amorphous-phase La2O3, reaction La-O + NH3 → La-NH2 + H-O of one molecule with one La-O bond, for one 2.36 Å bond chosen as representative, with 6 O around the La under attack and 4 La around the leaving O, at 100°, 120° and 133° to the bond by r2SCAN on r2SCAN+rVV10 geometries (remark: the same calculation in r2SCAN+rVV10 missed its lab check on reaction energies; a learned potential made the glass; other bonds change too; the search is unsure in glasses with a metal; the attacked bond doesn't fully break) => reaction energy ΔE referenced to the isolated molecule and the bare glass, negative if favorable 0.67 eV
hydrogen-passivated (2×1) reconstruction of the germanium (001) surface, outside the reaction site, reaction GeH2* → Ge* + H2(g) (elimination from an adsorbed fragment; the group's H leaves with one of its own H atoms) bridging the two atoms of one dimer (Ge and Ge), surface cell area 2.56 nm² by r2SCAN+rVV10 (remark: not checked against measurements; the surface rearranged as it relaxed) => energy change of reaction, final state = separated products 0.73 eV, E_rxn, adsorbed final state, no desorption 0.70 eV, desorption energy of the gaseous product 0.03 eV
formation of cyclo[CCCH2CH2CCHCH2CH2]* and H* from cyclo[CCCH2CH2CHCHCH2CH2]* on the Ir(100) facet by optB88-vdW//rev-vdW-DF2 (remark: not checked against measurements) => ΔE_rxn (species adsorbed separately) -0.42 eV
the reaction Rh(CO)* → Rh* + CO* on Si-terminated MnP-type RhSi(011) (axes b < a < c) precovered with 2.5 Cl per nm², 1.58 nm² cell by rev-vdW-DF2 (remark: this method puts whole depositions too far uphill) => ΔE_rxn (species adsorbed separately) 0.73 eV
HI* decomposition into H* and I* on the Si-terminated (112) surface of the tetragonal polymorph of WSi2 precovered with 6.4 I atoms per nm², 1.24 nm² surface supercell by optB88-vdW//rev-vdW-DF2 (remark: not checked against measurements; the surface itself rearranges) => ΔE_rxn (species adsorbed separately) -0.89 eV
surface step ZrF2* + H* → ZrF* + HF* on ZrSi2(021) (Si termination, cell setting c < a < b) by r2SCAN+rVV10//rev-vdW-DF2 (remark: this method puts whole depositions too far uphill) => ΔE_rxn (species adsorbed separately) 2.00 eV
pseudomorphic Si0.25Ge0.75(001)-2×1 on the Si lattice (−3.0% strain), with co-adsorbed H on sites surrounding the reaction site, reaction Cl* + H* → HCl(g) (recombinative desorption) at neighbouring atoms of two dimers in one row (Si-Cl and Si-H), surface cell area 2.36 nm² by RPBE//r2SCAN+rVV10 (remark: not checked against measurements; one random arrangement of the alloy) => energy change of reaction, final state = separated products 2.79 eV
amorphous SiO2 with a surface OH density of 4.1 nm⁻², etch step (*O)2SiF2 + HCl(g) + NH3(g) → (*O)SiClF2 + *OH + NH3(g) (HCl breaking the Si-O back bond, with NH3 as the proton's relay; once the site has reacted with 1 HF), site: Si, initial bonds: F 1.57 Å, F 1.58 Å, O 1.60 Å, O 1.61 Å, bond broken: 1.61 Å, cell area: 1.45 nm² by HSE06-D3(BJ)//r2SCAN+rVV10 with a CCSD(T) cluster correction (remark: not checked against measurements; one patch of a glass that a learned potential made; one site of one small amorphous model; the surface is metastable, as it has a lower form) => reaction energy ΔEr (free reactants → free products) 0.03 eV
reaction SiH2SiH2* → 2 SiH2* on Ni-terminated δ-Ni2Si(100) (axes b < a < c) precovered with 13.4 Si per nm², 1.05 nm² surface supercell by optB88-vdW//rev-vdW-DF2 (remark: not checked against measurements; the surface itself rearranges) => ΔE_rxn (species adsorbed separately) -0.04 eV
HCOOH* → HCO* + OH* step on acac-precovered Rh(111) (1.3 acac nm⁻²), 1.57 nm² cell, acac: acetylacetonate by r2SCAN+rVV10//rev-vdW-DF2 (remark: not checked against measurements; the slab's lower magnetic state isn't used) => ΔE_rxn (species adsorbed separately) -0.22 eV
H-terminated Si(111) (one H per surface Si atom), etch step (*Si)GeH(OH)2 + H(g) → *Si• + GeH2(OH)2(g) (H• breaking the last Ge-Si back bond, from the Ge side), 1.15 nm² supercell by r2SCAN+rVV10 (remark: not checked against measurements) => reaction energy ΔEr (free reactants → free products) -0.73 eV, ΔE_rxn from isolated reactants to adsorbed products (before desorption) -0.97 eV, desorption energy of the gas-phase product 0.23 eV
Mo(CO)2* → Mo(CO)* + CO* on the Mo/Si-terminated tetragonal MoSi2(110) surface by RPBE//rev-vdW-DF2 (remark: this method puts whole depositions too far uphill) => ΔE_rxn (species adsorbed separately) 0.43 eV
decomposition of surface-bound CH3CH2OH to surface-bound CH3CH2O and H on Ru(0001) with 9.8 coadsorbed CO per nm², 1.02 nm² surface supercell by rev-vdW-DF2 (remark: not checked against measurements) => ΔE_rxn (species adsorbed separately) -0.33 eV
hydroxylated monoclinic HfO2(001), with 7.6 bridging OH per nm², reaction O-H* + (O)2Zr(C5H5)(NMe2)* → (O)3Zr(C5H5)* + HNMe2 (later ligand exchange; following O-H* + ZrCp(NMe2)3 → O-Zr(C5H5)(NMe2)2* + HNMe2 and then O-H* + O-Zr(C5H5)(NMe2)2* → (O)2Zr(C5H5)(NMe2)* + HNMe2; the grafted Zr is bonded to three O of the surface), 1.06 nm² cell by HSE06-D3(BJ)//r2SCAN+rVV10 (remark: not checked against measurements) => energy of reaction including desorption of the gaseous product 1.85 eV, best-site reaction energy to the separated products 0.62 eV, E_adsorbed products − E_reactants, before desorption 0.60 eV, desorption energy of the gas-phase product 1.25 eV
hydroxylated anatase TiO2(001) with 4.7×10¹⁴ cm⁻² terminal OH groups, reaction O-H* + SiH2(NEt2)2 → O-SiH2(NEt2)* + HNEt2 (first ligand exchange), surface cell area 1.28 nm² by RPBE//r2SCAN+rVV10 (remark: not checked against measurements) => net reaction energy including product desorption, from separated reactants to separated products -0.57 eV, energy of reaction from isolated reactants to adsorbed products, before any product desorbs -0.03 eV, desorption energy of the gaseous product -0.54 eV
elementary reaction Si3H8* → SiH3SiHSiH3* + H* on the Si-terminated (111) surface of C54-phase TiSi2 at a preadsorbed I coverage of 5.9 nm⁻², 1.36 nm² surface supercell by r2SCAN+rVV10//rev-vdW-DF2 (remark: not checked against measurements; it may split as it lands; the surface itself rearranges; the layer rearranges into a higher form than its reference, and a lower one may exist; the layer has a lower arrangement that the search missed) => ΔE_rxn (species adsorbed separately) 0.13 eV